[r2SCAN on r2SCAN+rVV10 geometries] Mo(110)-(2×1) with 0.5 ML of O in threefold hollow sites, C atom (in C6H16NSi; bonded to 3 H and C; one of 4 alike) of reacted SiH3(NiPr2) (split into C6H16NSi (on O) and H (on Mo)), θ = 0.89 nm⁻² (remark: other products may be lower; the hole is probably overscreened in this small cell): final-state partial charge on C from Bader analysis, including the charge of the core hole = -1.12 e, ΔN_Bader of the adsorbate (core-hole state minus ground state, overestimates charge transfer) = 0.38
[PBEsol] the 180° domain wall on (10-10) in wurtzite ZnO, the zigzag inversion boundary IDB*, at -2% biaxial strain across the polar axis (remark: not checked against measurements): domain wall formation energy per unit area = 183.3 mJ/m², domain-wall migration barrier per unit area = 302.6 mJ/m², polarisation change across the domain wall = 188.1 μC cm⁻²
[transition-state theory on optB88-vdW//r2SCAN+rVV10] bare W(110), reaction HfCp2Me2 → Hf(C5H5)2Me* + Me* (HfCp2Me2 = bis(cyclopentadienyl)dimethylhafnium) at a full inhibitor layer of bis(dimethylamino)dimethylsilane (bound by SiMe2(NMe2)2 → SiC4H12N* + C2H6N*; 1.3 per nm²), less one molecule per cell,, 1.48 nm² cell, gas at 10 Pa (remark: not checked against measurements; the product can fall back, so it assumes a further step that takes 1 s; with estimated vibrations): log₁₀ of the net reaction rate per surface site (s⁻¹) at 150 °C, side reactions ignored = -7.6, log₁₀ of the net reaction rate per surface site (s⁻¹) at 250 °C, side reactions ignored = -6.5, log₁₀ of the net reaction rate per surface site (s⁻¹) at 350 °C, side reactions ignored = -7.9
[DLPNO-CCSD(T)/CBS//B3LYP-D4 plus ωB97M-V/SMD solvation with no outer waters] aqueous equilibrium [SnCl3]⁻ + Cl⁻ ⇌ [SnCl4]²⁻ (remark: the same calculation in ωB97M-V/SMD missed its lab check; the method's mean absolute error on like measurements is 9.5 log units): binding constant expressed as log10 K at 25 °C = -2.2
[RPBE on rescaled r2SCAN geometries] NiSi (space group Pnma), free-standing 0.43 nm diameter [010] nanowire, 4 atoms per repeat, as Ni2Si2 (remark: not checked against measurements): formation energy per atom relative to the parent bulk crystal at 0 K = 1.307 eV atom⁻¹, excess energy normalized by the nominal surface area at 0 K = 1.82 J/m^2
[r2SCAN] platinum (space group Fm-3m, no. 225), hexagonal stacking inclusion, four layers thick, on (111), both interfaces combined (remark: not checked against measurements): planar fault energy = 707 mJ/m², unrelaxed fault energy = 788 mJ/m²
[binary-encounter-Bethe (BEB) theory on Hartree-Fock orbitals with an ωB97M-V threshold] gaseous Rh(Me-amd)2, name: bis(N,N'-dimethylacetamidinato)rhodium (remark: not checked against measurements; Hartree-Fock's electronic state may differ from DFT's): total electron-impact ionization cross section at 8 eV = 0.390 Å², total electron-impact ionization cross section at 10 eV = 1.32 Å², total electron-impact ionization cross section at 12 eV = 2.68 Å², total electron-impact ionization cross section at 15 eV = 5.47 Å², total electron-impact ionization cross section at 20 eV = 12.4 Å², total electron-impact ionization cross section at 30 eV = 22.9 Å²
[harmonic transition-state theory on RPBE//rev-vdW-DF2] the reaction Al(CH3)ClI* → AlClI* + CH3* on Al-terminated Al3Ta(110) (remark: the saddle has no imaginary mode on a rigid slab): log10 kf(200 °C) in s⁻¹ = 4.6, log10 kf(300 °C) in s⁻¹ = 6.0, log10 kf(400 °C) in s⁻¹ = 6.9, log10 of the reverse rate constant in s⁻¹ at 300 °C, per site at unit coverages = 9.1, log10 of the reactive sticking probability at 300 °C = -1.9
[PBEsol] single Rh adatom on monolayer h-BN, prior to any reaction with the substrate (remark: the same calculation in r2SCAN+rVV10 missed its lab check): E_bind vs. free atom (> 0 if bound) = 1.70 eV
[B3LYP-D4/C-PCM] the third intermediate in the aqueous cleavage of the Si-N bond of Si(NH2)2(OH)-NHSiH3 (a cluster model of silicon nitride) by water (helped by HF), 3 further explicit waters, etchant at 1 mol/L, associative path; at this point: adduct: Si–N_LG distance (LG: leaving group) = 2.027 Å
[r2SCAN+rVV10] W(NtBu)2(NMe2)2 adsorbed on Si0.5Ge0.5(100)-(2×1), with one Cl on each dimer atom, molecularly adsorbed at 0.41 per nm² (remark: the gap nearly closes, so it's sensitive to the cell and method; one random arrangement of the alloy): closest nonbonded contact between adsorbate H and surface Cl = 2.85 Å
[DD-PBE0] interstitial O in a non-crystalline In-Ga-Zn mixed oxide (In:Ga:Zn = 3:1:1 by moles of metal), site optimized at q = 0 to a peroxide unit, with In neighbors 2.26, 2.29 and 2.31 Å from one O and 2.27 and 2.28 Å from the other (remark: a learned potential made the glass; not checked against measurements, and a related check on crystals missed; a single hole may be bound too weakly; one site in one model): effective correlation energy U = -0.40 eV